DFT results

According to MS0, In at the Al position (next to 1 Au and 3 Ge) in rhombohedral CaAuAl4Ge2 (space group R-3m) (1 of 16 replaced) (remark: doubtful: it includes the strain energy of another functional's geometry) has a ΔE_sub of 0.4 eV.
At the OFR2 level, Zr at the Ca position in trigonal CaLaAl2Si2 (space group P-3m1) (1 of 4 replaced) shows a ΔE_sub of 0.1 eV.